The C interstitial (C_i) in IrO2 (iridium(IV) oxide) (P42/mnm, #136) (most stable site: C substituting for O with the O atom pushed out, C with 1 O neighbours, O atoms relaxed off their lattice sites) was studied in r²SCAN, where its C LVM energy (lowest of 3 modes, fixed host) equals 62 meV, its ħω_2 of C in the frozen host (ω1 ≤ ω2 ≤ ω3) equals 98 meV and its highest of the three localised-mode energies of carbon (frozen host) equals 147 meV.